According to r2SCAN, EuHf₃N₅ in Cmcm, no. 63 has a formation energy per atom of -1.77 eV atom⁻¹.
According to r2SCAN+rVV10, CsRbAu in R3m, no. 160 has a formation energy per atom of -0.14 eV atom⁻¹.
According to r2SCAN, Ca₁₂Gd₅AlTa₆O₃₆ in P-1, no. 2 has a formation energy per atom of -3.40 eV atom⁻¹.
At the r2SCAN+rVV10 level, Na₂Sc₅S₆ in R-3m, no. 166 shows a formation energy per atom of -1.93 eV atom⁻¹.
According to r2SCAN, PdSi₂ in Fm-3m, no. 225 has a formation energy per atom of -0.14 eV atom⁻¹.
According to r2SCAN, KNb₂N₃ in R-3m, no. 166 has a formation energy per atom of -0.94 eV atom⁻¹.
According to r2SCANh, Cd₁₅PbGe₈Si₈P₃₂ in P-4, no. 81 has a formation energy per atom of -0.21 eV atom⁻¹.
According to LDA, Mg₂Ta₂C₃ in R-3m, no. 166 has a formation energy per atom of -0.26 eV atom⁻¹.
According to r2SCAN+rVV10, La₂₇BiAs₂₆ in Pm-3m, no. 221 has a formation energy per atom of -1.43 eV atom⁻¹.
According to r2SCAN, Li₂Ni₂Ga₂Ge in R3m, no. 160 has a formation energy per atom of -0.34 eV atom⁻¹.
At the r2SCANh level, cubic perovskite strontium stannate shows a formation energy per atom of -2.45 eV atom⁻¹.
According to r2SCAN, Y₂Sc₂SnSiO in C2/m, no. 12 has a formation energy per atom of -1.55 eV atom⁻¹.
According to r2SCAN, Co2HfGe in Fm-3m has a formation energy per atom of -0.43 eV atom⁻¹.
According to r2SCAN+rVV10, Si₉C₉F in P-3m1, no. 164 has a formation energy per atom of -0.49 eV atom⁻¹.
According to r2SCAN+rVV10, Sc2Sn3Br12 in R3c has a formation energy per atom of -1.33 eV atom⁻¹.
At the r2SCAN level, FeNiPt in Pnma, no. 62 shows a formation energy per atom of -0.23 eV atom⁻¹.
At the r2SCAN level, KMg3SbTe2 in P63mc shows a formation energy per atom of -0.93 eV atom⁻¹.
At the r2SCAN+rVV10 level, Ba₂PdSi₃ in Pmm2, no. 25 shows a formation energy per atom of -0.64 eV atom⁻¹.
According to r2SCAN, KNa2Cu2AgAs2 in C2/m has a formation energy per atom of -0.42 eV atom⁻¹.
According to r2SCAN, Zr₅Ge₄ in R3, no. 146 has a formation energy per atom of -0.78 eV atom⁻¹.
According to r2SCAN+rVV10, ordered W₈.₅Mo₁.₅S₁₉ in Imm2, no. 44 has a formation energy per atom of -0.85 eV atom⁻¹.
According to r2SCAN, SrAgAlGe2 in I-4m2 has a formation energy per atom of -0.36 eV atom⁻¹.
According to r2SCAN, CsGaTeS in Cc, no. 9 has a formation energy per atom of -1.05 eV atom⁻¹.
At the r2SCAN+rVV10 level, NaBiTeSe in R3m, no. 160 shows a formation energy per atom of -0.74 eV atom⁻¹.